hawleyite (CdS) by GGA-PBEsol => κ_l,avg (300 K) 15.92 W/mK, average κ_L at 300 K (isotopically pure) 16.82 W/mK; vs measured: CdS (phase not stated): thermal conductivity = 0.16 W/(cm K) (300 K, lattice part)